Q: What does DFT (PBEsol) give for a Mn-for-Fe substitution (Mn_Fe) in diiron boride (Fe₂B) (#140) (doped with 25% manganese)?
A: The cell parameter a is 5.000 Å, the cell parameter along the c axis is 4.116 Å, the ⟨d⟩ from the doped site to its 15 NNs is 2.450 Å and the lattice volume change on a per-atom basis is -0.388 %.